{"compound": "K₂AuI₃Br₂", "space_group": "P1̄", "method": "hybrid DFT (HSE06)", "formation energy [eV/atom]": -0.99}
{"compound": "BaAl₂Sn₂", "space_group": "P4/nmm", "method": "DFT (r2SCAN)", "formation energy [eV/atom]": -0.35}